Simulation summary

Q: What does HSEsol give for CaCu2O2 (space group I41/amd)?
A: The calculated Eg^dir is 2.682 eV.